Calculated properties

Task: estimate the r2SCAN+rVV10 result for C36H24N6O8S4Zn2 [P-1].
Answer: valence-band density-of-states effective mass 8.5 mₑ, effective DOS N_v (T = 300 K) 6.2e+20 cm^-3 and splitting of the top two valence bands 0.01 eV

Task: estimate the r2SCAN+rVV10 result for niobium oxide dibromide [C2].
Answer: valence-band density-of-states effective mass 14 mₑ, effective DOS N_v (T = 300 K) 1.4e+21 cm^-3 and splitting of the top two valence bands 1.16 eV

Q: What does r2SCAN+U+rVV10 give for FeSb2F12 [P-1]?
A: The valence-band density-of-states effective mass is 18 mₑ, the effective DOS N_v (T = 300 K) is 1.9e+21 cm^-3 and the separation of the two highest valence bands in the VBM spin channel is 2.06 eV.

Q: What does r2SCAN+rVV10 give for C5H4Br13Cu5N [P-1]?
A: The valence-band density-of-states effective mass is 4.5 mₑ, the effective DOS N_v (T = 300 K) is 2.4e+20 cm^-3, the separation of the two highest valence bands in the VBM spin channel is 0.02 eV and the absolute VBM↑–VBM↓ separation is 0.30 eV.

Task: estimate the r2SCAN+U+rVV10 result for C6H18N2O10Te2V2 [P21/c].
Answer: valence-band density-of-states effective mass 5.2 mₑ, effective DOS N_v (T = 300 K) 3e+20 cm^-3 and splitting of the top two valence bands 0.00 eV

Q: What does r2SCAN+rVV10 give for Sm(HSeO3)(SeO3)·2H2O [P212121]?
A: The valence-band density-of-states effective mass is 7.8 mₑ, the effective DOS N_v (T = 300 K) is 5.5e+20 cm^-3 and the splitting of the top two valence bands is 0.00 eV.

Q: What does r2SCAN+rVV10 give for GeN2Br2 [C2/m]?
A: The valence-band density-of-states effective mass is 8.9 mₑ, the effective DOS N_v (T = 300 K) is 6.7e+20 cm^-3 and the splitting of the top two valence bands is 1.34 eV.

Task: estimate the r2SCAN+rVV10 result for ZrSeS [P21/m].
Answer: valence-band density-of-states effective mass 2.5 mₑ, effective DOS N_v (T = 300 K) 9.9e+19 cm^-3 and splitting of the top two valence bands 0.00 eV